At the HSE06 ΔSCF on r²SCAN+rVV10 geometries level, a Cl atom (bonded to B, and to Zr of the surface; one of 2 alike) of intact adsorbed BCl3 on bare monoclinic ZrO2(-111) (coverage 0.75 per nm²) (remark: not checked against measurements) shows a Cl 2p3/2 BE shift (reference: Cl attached to B in BCl3 vapor) of -2.88 eV.
According to HSE06 ΔSCF on r²SCAN+rVV10 geometries, a Cl atom (bonded to Hf of the surface) of the adsorbed product of the step TiCl3* → TiCl2* + Cl* (earlier: TiCl4 dissociates at its bond to Cl) on clean monoclinic HfO2(-111) surface (coverage 0.76 per nm²) (remark: not checked against measurements; the product may have lower forms) has a Cl 2p3/2 BE shift (reference: Cl attached to Ti in TiCl4 vapor) of -2.71 eV.
According to PBEsol ΔSCF on r²SCAN+rVV10 geometries, a Cl atom (in Cl2Ti; bonded to Ti, and to W of the surface; one of 2 alike) of the adsorbed product of the step TiCl3* → TiCl2* + Cl* (earlier: TiCl4 dissociates at its bond to Cl) on pristine W(110) (coverage 0.88 per nm²) (remark: not checked against measurements; the product may have lower forms) has a Cl 2p3/2 binding energy shift relative to Cl bonded to Ti in gas-phase TiCl4 (work function of the adsorbate-free surface added) of -2.15 eV.
At the RPBE ΔSCF on r²SCAN+rVV10 geometries level, a Cl atom (in Cl3Mo; bonded to Mo, and to Cu of the surface; one of 2 alike) of the adsorbed product of the step MoCl4* → MoCl3* + Cl* (earlier: MoCl5 dissociates at its bond to Cl) on pristine Cu(111) (coverage 1.14 per nm²) (remark: not checked against measurements; the product may have lower forms) shows a Cl 2p3/2 binding energy shift relative to Cl bonded to H in gas-phase HCl (work function of the adsorbate-free surface added) of -4.29 eV.
At the PBEsol ΔSCF on r²SCAN+rVV10 geometries level, a Cl atom (bonded to 3 Pt of the surface) of adsorbed atomic Cl on pristine Pt(111) (coverage 0.94 per nm²) (remark: not checked against measurements) shows a Cl 2p3/2 binding energy shift relative to Cl bonded to H in gas-phase HCl (work function of the adsorbate-free surface added) of -2.93 eV.
At the PBEsol ΔSCF on r²SCAN+rVV10 geometries level, a Cl atom (bonded to Al; accepting 2 H bonds from N) of intact adsorbed AlMe2Cl on TiN(111) with a full NH adlayer extending the nitrogen sublattice (coverage 1.08 per nm²) (remark: not checked against measurements; an idealized termination; a bond of the surface opens; the hole is probably overscreened in this small cell) shows a core-level Cl 2p3/2 binding-energy shift (relative to Cl bonded to Al in gaseous AlMe2Cl, after adding the adsorbate-free surface's work function) of -4.01 eV.